DFT results

W₃CrTa₄N₄ (space group I4mm) was studied in HSE06, where its density of states within about 0.4 eV of the Fermi level equals 0.227 states/eV per atom.
Sn₃Ta₂Te₁₀ (space group P3̄m1) was studied in LDA, where its density of states within about 0.4 eV of the Fermi level equals 0.598 states/eV per atom.
SnTiAgS₄ (space group Imma) (+1% uniaxial deformation along [001]) was studied in PBEsol, where its density of states within about 0.4 eV of the Fermi level equals 0.323 states/eV per atom, its energy relative to the unstrained cell equals 0.346 meV/atom and its uniaxial stress, positive in tension equals 0.560 GPa.
TaCoSe5 (space group Cmcm) (+0.75% uniaxial strain along [100]) was studied in HSE06, where its density of states within about 0.4 eV of the Fermi level equals 0.336 states/eV per atom.
Within PBEsol, Fe₈Y₂SiGe (space group Immm) is found to have a density of states within about 0.4 eV of the Fermi level of 0.718 states/eV per atom, a spin polarisation near the Fermi level of -13.50 % and a largest spin moment on one atom of 1.851 μB.
Within GFN1-xTB (tight binding), NbMo₃Se₈ (space group P6̄m2) (remark: doubtful: it relaxed to a cell whose proportions differ from the given one's by over 8%) is found to have a density of states within about 0.4 eV of the Fermi level of 0.339 states/eV per atom.
La4CoRh5Sn4 (space group Pm) was studied in PBEsol (remark: doubtful: the average over energy may be far from the value at the Fermi level itself, and can even change the other way), where its density of states within about 0.4 eV of the Fermi level equals 0.674 states/eV per atom.
Zn₁₁Mn₃ (space group Immm) (biaxially strained by -1% in the (001) plane) was studied in optPBE-vdW, where its density of states within about 0.4 eV of the Fermi level equals 0.515 states/eV per atom, its spin polarisation near the Fermi level equals -27.76 % and its largest spin moment on one atom equals 3.139 μB.
Within TASK, Re2Se3Te (space group P-6m2) is found to have a density of states within about 0.4 eV of the Fermi level of 0.466 states/eV per atom, a spin polarisation near the Fermi level of 71.46 % and a largest spin moment on one atom of 1.122 μB.
In3B3N4P2 (space group P3m1) was studied in r2SCAN+rVV10, where its density of states within about 0.4 eV of the Fermi level equals 0.118 states/eV per atom.
Within HSE12, Co (space group Cmcm) (spins ferromagnetic) is found to have a density of states within about 0.4 eV of the Fermi level of 0.179 states/eV per atom, a spin polarisation near the Fermi level of 1.61 % and a largest spin moment on one atom of 2.125 μB. Measurements on Co (P63/mmc) find an ordered moment of 1.72 μB (for Co, 0 K, neutron diffraction).
Within MS-PBEl, Ag₇PrO₁₂ (space group Im3̄) ([110] axis strained by +2.25%, remaining dimensions unchanged) is found to have a density of states within about 0.4 eV of the Fermi level of 0.312 states/eV per atom.